Crystal & Symmetry & Case & Theory & Remark & Result \\
\hline
Ta$_{3}$WMo$_{2}$ & No. 123 & - & optB88-vdW & - & near-Fermi-level density of states (DOS, window half-width ≈ 0.2 eV) 0.666 states/eV per atom \\
Li$_{2}$NbF$_{6}$ & No. 162 & (10$\bar{1}$0) surface, thickness t = 17.1 Å & vdW-DF3-opt2 & - & near-Fermi-level density of states (DOS, window half-width ≈ 0.2 eV) 1.520 states/eV per atom \\
ZrTi$_{3}$Nb$_{3}$ & No. 11 & (110) surface, thickness t = 7.7 Å & vdW-DF-cx & - & near-Fermi-level density of states (DOS, window half-width ≈ 0.2 eV) 1.393 states/eV per atom \\
Ru$_{2}$CoCu & No. 187 & (11$\bar{2}$0) surface, thickness t = 5.2 Å & GGA-PBEsol & - & near-Fermi-level density of states (DOS, window half-width ≈ 0.2 eV) 1.353 states/eV per atom; spin polarization near E$_{F}$ -6.39 %; maximum local spin moment 1.541 μ_B \\
Mg$_{4}$ZrZn$_{5}$ & No. 123 & (110) surface, thickness t = 6.8 Å & WC & doubtful & near-Fermi-level density of states (DOS, window half-width ≈ 0.2 eV) 0.541 states/eV per atom \\
BaSr & - & (001) thin film, thickness ≈ 10 Å & HSE06 hybrid DFT & - & near-Fermi-level density of states (DOS, window half-width ≈ 0.2 eV) 1.008 states/eV per atom \\
SrNi$_{2}$Si$_{2}$ & No. 139 & - & rMS-RPBEl & - & near-Fermi-level density of states (DOS, window half-width ≈ 0.2 eV) 0.571 states/eV per atom \\
YNiAl$_{2}$ & No. 65 & (100) surface, thickness t = 10.4 Å & TASK & - & near-Fermi-level density of states (DOS, window half-width ≈ 0.2 eV) 0.684 states/eV per atom \\
Pt$_{4}$Cu & No. 87 & (110) surface, thickness t = 12.9 Å & DFT-LDA & - & near-Fermi-level density of states (DOS, window half-width ≈ 0.2 eV) 1.446 states/eV per atom \\
Sc$_{3}$ZnAl$_{2}$ & No. 123 & (110) surface, thickness t = 7.0 Å & vdW-DF3-opt2 & doubtful & near-Fermi-level density of states (DOS, window half-width ≈ 0.2 eV) 0.967 states/eV per atom \\
CeAl$_{2}$Ge$_{2}$ & No. 164 & (10$\bar{1}$1) surface, thickness t = 9.7 Å & BEEF-vdW & - & near-Fermi-level density of states (DOS, window half-width ≈ 0.2 eV) 1.393 states/eV per atom; spin polarization near E$_{F}$ 71.44 %; maximum local spin moment 1.016 μ_B \\
Pd6ZnSi & I4/mmm & - & GGA-PBEsol & - & near-Fermi-level density of states (DOS, window half-width ≈ 0.2 eV) 0.450 states/eV per atom; Voigt–Reuss–Hill shear modulus 53.99 GPa; isotropic Young's modulus in the Voigt–Reuss–Hill (VRH) scheme 148.2 GPa; C$_{11}$ 257.7 GPa; C$_{12}$ 137.0 GPa; C$_{13}$ 180.7 GPa \\